DFT results

reaction SiHBr<sub>3</sub>(g) → SiHBr<sub>2</sub>(g) + Br(g)
functional: ωB97M-V//ωB97X-D3(BJ)
remark: not checked against measurements
bond dissociation energy at 0 K: 3.86 eV

densified amorphous SiO2, one Ne atom, at one cell's bottleneck, in a ring of 8 Si and 8 O atoms, centred 1.85 Å from the nearest atom of the undisturbed glass, closest contact Ne to O 2.28 Å
functional: r2SCAN+rVV10
remark: not checked against measurements; the glass is a bond-switching model
barrier to permeation (highest point of the easiest path through the glass, relative to the free gas): 0.82 eV
barrier to diffusion (highest point of the easiest path through the glass, relative to the lowest site): 0.99 eV
zero-point correction to the barrier to permeation: 0.03 eV

an O vacancy near the interface of amorphous HfO2 on amorphous InGaZn4O7, 6.7 Å into the amorphous InGaZn4O7 from interface 1, total charge 0, reaction: the O vacancy + H2 → 2 H on its cations
functional: HISS + transition-state theory with a kT/h prefactor
remark: one path at one site in one model; not checked against measurements
log10 of the zero-point-corrected forward rate per second (at 125 °C): -4.6
log10 of the zero-point-corrected forward rate per second (at 400 °C): 2.8
log10 of the zero-point-corrected reverse rate per second (at 125 °C): 4.0
log10 of the zero-point-corrected reverse rate per second (at 400 °C): 7.9

oxygen atom at a regular site near the amorphous Al<sub>2</sub>O<sub>3</sub>/amorphous InGa<sub>3</sub>Zn<sub>2</sub>O<sub>8</sub> interface, 6.5 Å into the amorphous InGa3Zn2O8 from interface 2, total charge +1, reaction: O-H → H on another O, sought towards the channel's middle
functional: DFT (r2SCAN)
remark: one path at one site in one model; the reactants have a lower arrangement; only H's modes are counted; not checked against measurements
zero-point correction to the forward barrier (with hydrogen): -0.140 eV
zero-point correction to the forward barrier (with deuterium): -0.099 eV
zero-point correction to the reverse barrier (with hydrogen): -0.141 eV
zero-point correction to the reverse barrier (with deuterium): -0.099 eV
zero-point correction to the reaction energy (with hydrogen): 0.000 eV
zero-point correction to the reaction energy (with deuterium): 0.000 eV